We ran LDA on Ba2FeNbO6 (barium iron niobate) in P4/mmm, no. 123 (starting from the Amm2 structure) and found that its near-Fermi-level density of states (DOS, window half-width ≈ 0.2 eV) is 0.262 states/eV per atom, its degree of spin polarisation around EF is -42.85 %, its largest local spin magnetic moment μ_spin is 3.319 Bohr magnetons and its relative energy vs. the P4/mmm polymorph is 0.00 meV atom⁻¹.